Calculations on a surface Ta atom (bonded to 5 N, and to Sn of the adsorbate; 0.6 Å below the adsorbate-free surface's top heavy atom) beside reacted SnCl4 (split into Cl2Sn (on Ta) and 2 × Cl (on Ta)) on clean, distorted cubic TaN(100) surface (adsorbed at an areal density of 0.65/nm²) with r2SCAN ΔSCF on r2SCAN+rVV10 geometries (remark: its lab check passed, but had no case like this; the thin slab distorts; the surface is metastable, as it has a lower form; the slab is probably too thin, so it may be 0.4 eV off; other products may be lower) yield a binding energy offset of the tantalum 4f7/2 photoemission peak from the substrate's own peak of -0.55 eV, an initial-state contribution to the substrate-referenced tantalum 4f7/2 binding-energy shift of -0.68 eV and a final-state term of ΔE_B(Ta 4f7/2) relative to the substrate peak of 0.13 eV.